First-principles data

Rb3NbTe4 (space group I-43m) by rSCAN -> calculated energy band gap 1.38 eV